First-principles data

Crystal; Case; Theory; Remark; Activation energy for migration of the Ge–vacancy pair on Cu sites along [-101] [eV]; Activation energy for migration of the Ge–vacancy pair on Cu sites along [1-21] [eV]
Ge diffusion along the Cu(111)/N-terminated WC-type TaN(0001) coincidence interface; 4:3 heterointerface supercell, azimuthal angle 30°, misfit strain of -0.6% and -0.6% accommodated in TaN; r2SCAN; "this method missed its lab check; an idealized interface"; 0.98; 0.98